Calculated properties

According to DFT-r2SCAN, Ti6BiN (space group R-3m) has a reflectance (450 nm) of 56 %, a reflectance (550 nm) of 60 %, a reflectance (633 nm) of 58 % and a reflectance (650 nm) of 57 %.
At the DFT-r2SCAN level, Ca3Ru (space group Pnma) shows a reflectance (450 nm) of 57 %, a reflectance (550 nm) of 56 %, a reflectance (633 nm) of 55 % and a reflectance (650 nm) of 55 %.
According to DFT-r2SCAN, Nb2Ru3Pt3 (space group Pmmm) has a reflectance (450 nm) of 65 %, a reflectance (550 nm) of 64 %, a reflectance (633 nm) of 65 % and a reflectance (650 nm) of 65 %.
According to DFT-r2SCAN, YbCu2Si2 (space group I4/mmm) has a reflectance (450 nm) of 40 %, a reflectance (550 nm) of 41 %, a reflectance (633 nm) of 44 % and a reflectance (650 nm) of 46 %.
According to DFT-r2SCAN, Ca6Pd5Cu (space group Immm) has a reflectance (450 nm) of 51 %, a reflectance (550 nm) of 68 %, a reflectance (633 nm) of 76 % and a reflectance (650 nm) of 77 %.
At the DFT-r2SCAN level, In4Sn (space group C2/m) shows a reflectance (450 nm) of 89 %, a reflectance (550 nm) of 89 %, a reflectance (633 nm) of 88 % and a reflectance (650 nm) of 88 %.
At the DFT-r2SCAN level, LaAu2Ge2 (space group P4/nmm) shows a reflectance (450 nm) of 54 %, a reflectance (550 nm) of 55 %, a reflectance (633 nm) of 54 % and a reflectance (650 nm) of 53 %.
According to DFT-r2SCAN, Mo2Zn9Al3 (space group P-3m1) has a reflectance (450 nm) of 50 %, a reflectance (550 nm) of 42 %, a reflectance (633 nm) of 40 % and a reflectance (650 nm) of 40 %.
At the DFT-r2SCAN level, LaNiAgSn2 (space group P4/nmm) shows a reflectance (450 nm) of 42 %, a reflectance (550 nm) of 48 %, a reflectance (633 nm) of 47 % and a reflectance (650 nm) of 48 %.
At the DFT-r2SCAN level, Y2Pt3AgGe4 (space group P-4m2) shows a reflectance (450 nm) of 43 %, a reflectance (550 nm) of 42 %, a reflectance (633 nm) of 53 % and a reflectance (650 nm) of 54 %.
At the DFT-r2SCAN level, LaRuPd2Al4 (space group R-3m) shows a reflectance (450 nm) of 42 %, a reflectance (550 nm) of 51 %, a reflectance (633 nm) of 48 % and a reflectance (650 nm) of 48 %.
At the DFT-r2SCAN level, Pd14AgBi (space group P4/mmm) shows a reflectance (450 nm) of 62 %, a reflectance (550 nm) of 65 %, a reflectance (633 nm) of 68 % and a reflectance (650 nm) of 68 %.
At the DFT-r2SCAN level, YRh4O8 (space group R-3m) shows a reflectance (450 nm) of 28 %, a reflectance (550 nm) of 25 %, a reflectance (633 nm) of 21 % and a reflectance (650 nm) of 21 %.
According to DFT-r2SCAN, La4S7 (space group I-42m) has a reflectance (450 nm) of 21 %, a reflectance (550 nm) of 16 %, a reflectance (633 nm) of 12 % and a reflectance (650 nm) of 12 %.
At the DFT-r2SCAN level, beta-TiCu3 shows a reflectance (450 nm) of 45 %, a reflectance (550 nm) of 49 %, a reflectance (633 nm) of 53 % and a reflectance (650 nm) of 54 %.
At the DFT-r2SCAN level, Mg2Pd5Sb2 (space group P4/mmm) shows a reflectance (450 nm) of 58 %, a reflectance (550 nm) of 60 %, a reflectance (633 nm) of 66 % and a reflectance (650 nm) of 67 %.
According to DFT-r2SCAN, Ni5RhPt4 (space group P4/mmm) has a reflectance (450 nm) of 66 %, a reflectance (550 nm) of 69 %, a reflectance (633 nm) of 72 % and a reflectance (650 nm) of 72 %.
At the DFT-r2SCAN level, ScPd8Sb2 (space group C2/m) shows a reflectance (450 nm) of 52 %, a reflectance (550 nm) of 53 %, a reflectance (633 nm) of 54 % and a reflectance (650 nm) of 55 %.
According to DFT-r2SCAN, Ta3Mn4Al (space group P4/mmm) has a reflectance (450 nm) of 53 %, a reflectance (550 nm) of 55 %, a reflectance (633 nm) of 56 % and a reflectance (650 nm) of 56 %.
At the DFT-r2SCAN level, Mg4Ag (space group R-3m) shows a reflectance (450 nm) of 89 %, a reflectance (550 nm) of 89 %, a reflectance (633 nm) of 90 % and a reflectance (650 nm) of 91 %.
At the r2SCAN+rVV10 level, gadolinium monotelluride (space group Fm-3m) shows a reflectance (450 nm) of 12 %, a reflectance (550 nm) of 27 %, a reflectance (633 nm) of 51 % and a reflectance (650 nm) of 56 %.
At the DFT-r2SCAN level, CaSc3Pt4 (space group P4/mmm) shows a reflectance (450 nm) of 33 %, a reflectance (550 nm) of 58 %, a reflectance (633 nm) of 63 % and a reflectance (650 nm) of 64 %.
According to DFT-r2SCAN, Sc4CoRhCu2 (space group R-3m) has a reflectance (450 nm) of 40 %, a reflectance (550 nm) of 45 %, a reflectance (633 nm) of 52 % and a reflectance (650 nm) of 52 %.
According to DFT-r2SCAN, LaY4Au5 (space group P4/mmm) has a reflectance (450 nm) of 35 %, a reflectance (550 nm) of 47 %, a reflectance (633 nm) of 53 % and a reflectance (650 nm) of 54 %.